DFT results

At the PBEsol level, Cd6STe5 [No. 157] shows a cell volume per atom of 32.5 A^3/atom.